Computed values

## supported 5-atom Co cluster on hydroxylated m-HfO2(-111) bearing 2.3 terminal and 2.3 bridging OH groups per square nanometre, minimum-energy configuration found, non-reacted with the surface
r2SCAN+rVV10 results
remark: this method missed its lab check; rests on an intact structure that is metastable against reacting with the surface
energy to split into adsorbed clusters of 3 and 2 atoms: 1.33 eV